Simulation summary

| crystal | system | functional | remark | E_vac − E_CBM(bulk) averaged over both faces [eV] |
|---|---|---|---|---|
| a free-standing (-101) film of 8 cation layers cut from monoclinic (P21/c) Hf0.5Zr0.5O2 | Hf and Zr in alternate planes, bare | one-shot HSE06 on r2SCAN+rVV10 orbitals and geometries | not checked against measurements; the k-mesh can miss a band edge | 1.99 |